Calculated properties

Sr2PdAl2Ga (P-6m2) / HSE06 / theoretical band gap 0.00 eV
Sc3In3AlN7 (R3m) / r2SCAN / formation energy -1.04 eV/atom
Nb6As5P (P-62m) / MS0 / density of states within about 0.4 eV of the Fermi level 0.275 states/eV per atom
SrCo3Ga2 (P6/mmm) / HSE06 (remark: doubtful; without LO-TO splitting) / highest zone-center phonon 240 cm-1
Cs2SnP2 (Ibam) / r2SCAN+SOC / electron effective mass 0.93 m_e
La3RuSb (Pm-3m) / r2SCAN / volume 31.8 Å³/atom
TiNbGaAl (Pmmm) / r2SCAN (remark: without LO-TO splitting) / highest zone-center phonon 333 cm-1
LuScTe (P4/nmm) / PBEsol / density of states within about 0.2 eV of the Fermi level 0.849 states/eV per atom / shear modulus (Hill average) 34.85 GPa / Young's modulus (Hill average) 90.74 GPa / elastic constant C11 99.97 GPa / elastic constant C12 67.98 GPa / elastic constant C13 57.96 GPa
InAl2P2As (I-4m2), (110)-plane biaxial strain: -1.5% / HSE06 / volume 22.5 Å³/atom
CaPdNiP2 (I-4m2), +1.2% uniaxial strain parallel to [001] / r2SCAN (remark: without LO-TO splitting) / highest zone-center phonon 387 cm-1
Y2Mn2FeCoGe4 (C222) / HSE06 / theoretical band gap 0.00 eV
Sc3C (R-3c), using the Sc3O cell parameters / PBEsol (remark: doubtful) / resistivity at 300 K 128.9 μΩ cm
RbNaHgF6 (P312) / PBEsol (remark: doubtful: the cell is unstable against strain in DFT) / elastic constant C13 14.68 GPa / elastic constant C33 22.11 GPa / elastic constant C44 10.32 GPa / shear modulus (Hill average) 6.68 GPa / Young's modulus (Hill average) 18.09 GPa / Poisson's ratio (Hill average) 0.355
HfZrS2Te2 (Cm) / SCAN+rVV10 / volume 27.1 Å³/atom
TiSiC2 (P-4m2), external pressure of 3 GPa / PBEsol / theoretical band gap 0.35 eV
Cu2ZnGeTe3S (Cm), +3.6% uniaxial strain parallel to [010] / PBEsol / energy relative to the unstrained cell 7.070 meV/atom / uniaxial stress, positive in tension 2.571 GPa
InGe2Sb (I-42d) / r2SCAN (remark: without LO-TO splitting) / highest zone-center phonon 228 cm-1
RbTaF6 (Fm-3m), +2% uniaxial strain along [001], other dimensions held / SG4 (remark: without LO-TO splitting) / highest zone-center phonon 678 cm-1
NaRhF6 (R-3) / LDA / magnetic moment 0.25 μB/atom
BaSrTe2 (R-3m), +3% uniaxial strain parallel to [11-20] / r2SCAN (remark: without LO-TO splitting) / highest zone-center phonon 130 cm-1
Sc2ZrO (Cmmm) / HISS / theoretical band gap 0.00 eV
Cd3HgSTe3 (P3m1), -1% uniaxial strain along [11-20] / PBEsol / lowest optical phonon at the zone centre (negative if imaginary) 19.58 cm⁻¹
rock-salt GaN (Fm-3m) / HSE06 (remark: doubtful: it includes the strain energy of another functional's geometry) / energy relative to the wurtzite structure 484.8 meV/atom
Sc2PdAuAg2 (Amm2) / HSEsol / theoretical band gap 0.00 eV
Mg3Zr2 (R-3m), (0001)-plane biaxial strain: +1% / r2SCAN / lattice constant a 3.259 Å / lattice constant c 38.68 Å / density 3.576 g/cm³ / mean distance to the nearest neighbour 3.149 Å / shortest distance from Mg to its first shell of neighbours 3.196 Å / longest distance from Mg to its first shell of neighbours 3.259 Å
YPd5Sn (P4/mmm) / HISS / theoretical band gap 0.00 eV
PtAgZn6 (P-6m2) / PBEsol (remark: without LO-TO splitting) / highest zone-center phonon 210 cm-1
In3P2 (R-3m) / MS-B86bl / volume 22.6 Å³/atom
Cu2MnSiSe4 (Fmm2) / HSE06 / magnetic moment 0.00 μB/atom
Mg2Sc6N (Fm-3m) / PBEsol / volume 20.6 Å³/atom
Li2HgGeS2Se2 (C2) / HSE06 / volume 22.9 Å³/atom
MgGeZn3O5 (Imm2) / SOGGA / volume 12.6 Å³/atom